DFT results

Within DFT (r2SCAN), Ce4PuS10 in I4/m is found to have a m_e* (DOS) of 23 m_0, an effective density of states in the conduction band at room temperature of 2.7e+21 cm⁻³, an energy distance to the next-lowest conduction band with the same spin orientation of 0.00 eV, a hole effective mass of 1.1 m_0, an effective hole mass for density of states calculations of 4.0 m_0 and an effective density of states for holes at room temperature of 2e+20 cm⁻³. Within r²SCAN+rVV10, monoclinic Tl3Pm2TbTe6 in C2/m, No. 12 is found to have a VB1–VB2 splitting of 0.90 eV.